Formula, Symmetry, Method, Computed band gap [eV]
NaCaLuF6, No. 143, DD-r2SCANH with spin-orbit coupling, 13.06